Compound  System  Theory  Remark  Result
non-polar orthorhombic (Pbcn) Hf0.5Zr0.5O2 with Sc on 6.25% of the cation sites and Cl on 3.12% of the anion sites  stress-free, one quasi-random Hf15Zr15Sc2O62Cl2 cell  HSE06 on r²SCAN+rVV10 geometries  not checked against measurements  calculated band-gap energy (counting any defect levels) 6.04 eV
an SnS-type monolayer of SiGeS2 (Si and S above, Ge and S below)  relaxed from a polar start  LDA  not checked against measurements; another form is lower than the polar one  calculated band-gap energy 0.97 eV
monoclinic (P21/c) HfO2 with Sr on 3.12% of the cation sites, compensating vacancies on 1.56% of the O sites and uncompensated vacancies on 1.56% of the O sites  stress-free, one quasi-random Hf31SrO62 cell  HSE06  not checked against measurements  calculated band-gap energy (counting any defect levels) 2.07 eV
wurtzite AlN with Mg on 8.33% of the cation sites and Ge on 8.33% of the cation sites  stress-free, one quasi-random Al40Mg4Ge4N48 cell, lowest unconstrained path found for polarization reversal in 48 formula units  HSE06 on r²SCAN+rVV10 geometries  -  calculated band-gap energy (at the transition state) 4.15 eV
a bilayer of HfSSe (S-Hf-Se from the bottom) on HfSSe (Se-Hf-S from the bottom) in AcB AcB stacking  sites lettered from the bottom, anions in capitals  rev-vdW-DF2  not checked against measurements  calculated band-gap energy 0.63 eV
Pca2₁ ZrO2 with an uncompensated oxygen-vacancy concentration of 3.12% of the O sublattice  (001) film, in-plane strain 0% (biaxial), Zr32O62 cell, uniform P → −P via Pbcm, O ions crossing cation planes  HSE06 on r²SCAN+rVV10 geometries  -  calculated band-gap energy (at the transition state) 2.51 eV
h-BN-like GaN with 8.33% In substitution on the cation sublattice, layers constrained to be planar  pinned to the wurtzite polymorph's (0001) surface mesh, biaxial in-plane strain of -1%, cation disorder from a single Ga44In4N48 SQS  HSE06 on r²SCAN+rVV10 geometries  this method missed its lab check  calculated band-gap energy (counting any defect levels) 3.19 eV
bilayer of MoSiGeN4 (N-Ge-N-Mo-N-Si-N from the bottom) on MoSi2N4 in AbBcBbA CaAbAaC stacking  stacking written from the bottom layer up, anion sites capitalized, lattice mismatch fully accommodated by strain  LDA  not checked against measurements  calculated band-gap energy 1.06 eV
polar Pca2₁ phase of Hf0.5Zr0.5O2 with 6.25 cat.% Sc and H on 3.12% of anion sites  zero pressure, one Hf15Zr15Sc2O62H2 SQS  r²SCAN+rVV10  not checked against measurements  calculated band-gap energy (counting any defect levels) 4.52 eV
a bilayer of PtSSe (S-Pt-Se from the bottom) on HfS2 in AbC AcB stacking  sites lettered from the bottom, anions in capitals, strained to a common lattice  HSE06 on r²SCAN+rVV10 geometries  not checked against measurements  calculated band-gap energy 1.73 eV
parallel bilayer of CdI2-type ZnCl2 on GaS in AbbA BcA stacking  stacking written from the bottom layer up, anion sites capitalized, lattice mismatch fully accommodated by strain  rev-vdW-DF2  not checked against measurements  calculated band-gap energy 2.47 eV
wurtzite ZnO with Mn on 16.7% of the cation sites  stress-free, one quasi-random Zn40Mn8O48 cell  LDA  the same calculation in HSE06 missed its lab check; a structure has almost no gap, so the k-mesh may be too coarse  calculated band-gap energy (counting any defect levels) 0.00 eV